FeSi$_{2}$Y in P2$_{1}$/m, No. 11 by r²SCAN -> C44 82.5 GPa, C55 66.0 GPa, C66 82.0 GPa, C15 -7.1 GPa, C25 21.0 GPa, C35 -20.3 GPa
InRh$_{2}$Zn in P4/mmm, No. 123 by r²SCAN -> intraband plasma frequency 5.60 eV, RMS Fermi velocity 7.52 ×10⁵ m/s, interconnect figure of merit ρλ 12.9 ×10⁻¹⁶ Ω m², smallest intraband plasma frequency 5.59 eV, largest principal value of ω$_{p}$ 5.62 eV, best-axis ρλ 12.7 ×10⁻¹⁶ Ω m²